PF$_{3}$* ⟶ PF$_{2}$* + F* at the Si-terminated (011) facet of IrSi (lattice constants b < a < c) | optB88-vdW//rev-vdW-DF2 (remark: the same calculation in rev-vdW-DF2 missed its lab check) | activation energy from the adsorbed reactant: 0.37 eV | energy of the activated complex relative to the reactant in the gas phase: -0.89 eV
Ti$_{2}$AlC [P6$_{3}$/mmc], interstitial boron atom (B$_\text{i}$), most stable site, B next to 3 Al, B taken from α-rhombohedral B | r2SCAN+rVV10 on rescaled r2SCAN geometries (remark: not checked against measurements) | energy of solution ΔE$_{sol}$ (ZPE not included): 0.18 eV
gas-phase reaction Al(N(CH3)2)2(CH3) → AlH(N(CH3)2)(CH3) + CH3NCH2 | RPBE//PBE0-D3(BJ) (remark: the same calculation in ωB97M-V missed its lab check) | enthalpy of reaction at 298 K: 122.3 kJ/mol
an adatom of K on free-standing monolayer phosphorene | r2SCAN+rVV10 (remark: depends on the cell's size; a carrier spreads over the cell; not checked against measurements) | E^f[D^0] with bcc K as the K reservoir: -1.10 eV